Compound, Space group, Method, Formation enthalpy [eV/atom]
Cs2AuBrF8, Immm, DFT-r2SCAN, -1.86
Sc2TiSi2 (scandium titanium silicide), P4/mbm, DFT-r2SCAN, -0.77
La2ZnTi2O8 (lanthanum zinc titanium oxide), P-4m2, DFT-r2SCAN, -3.24
Ta2Te3 (tantalum telluride), P2_1/m, r2SCAN+rVV10, -0.36